CuGeTeO₆ (C2/c, #15); r²SCAN (remark: without LO-TO splitting); highest zone-center phonon: 727 cm⁻¹
magnesium nitride (R3̄c, #167); r²SCAN (remark: without LO-TO splitting); highest zone-center phonon: 565 cm⁻¹
Sr₃AlP₃ (Pnma, #62); r2SCAN+rVV10 (remark: without LO-TO splitting); highest zone-center phonon: 395 cm⁻¹
MnInWO₆ (P4₂nm, #102); r2SCAN+U (remark: has imaginary modes; without LO-TO splitting); highest zone-center phonon: 846 cm⁻¹
Y3TaO7 (P-1); r²SCAN (remark: without LO-TO splitting); highest zone-center phonon: 903 cm⁻¹
Fe₂C₂N₃H₃F₅ (C2/c, #15); r²SCAN (remark: without LO-TO splitting); highest zone-center phonon: 3319 cm⁻¹
La2NiGa12 (P4/nbm); r²SCAN (remark: has imaginary modes; without LO-TO splitting); highest zone-center phonon: 253 cm⁻¹
BaPb₂IF₅ (P4/nmm, #129); r²SCAN (remark: without LO-TO splitting); highest zone-center phonon: 372 cm⁻¹
Mn₃Cr₄CmO₁₂ (Im3̄, #204); r2SCAN+U (remark: without LO-TO splitting); highest zone-center phonon: 656 cm⁻¹
Ba₂Zn₂Sb₂O (P6₃/mmc, #194); r2SCAN+rVV10 (remark: without LO-TO splitting); highest zone-center phonon: 517 cm⁻¹
Mg₃FeSi₂O₈ (Pmc2₁, #26); r2SCAN+U (remark: without LO-TO splitting); highest zone-center phonon: 985 cm⁻¹
Sb(TeO3)Cl (Pnma); r2SCAN+rVV10 (remark: has imaginary modes; without LO-TO splitting); highest zone-center phonon: 807 cm⁻¹